Formula & Space group & Theory & Formation energy [eV per atom] & measured \\
\hline
K$_2$PdCl$_4$ & P4/mmm & revPBE & -1.50 & formation enthalpy = -1095 kJ/mol (298 K) \\
ZnGeAsP & I2$_1$2$_1$2$_1$ & SevenNet-l3i5 (machine-learned potential) & -0.20 & - \\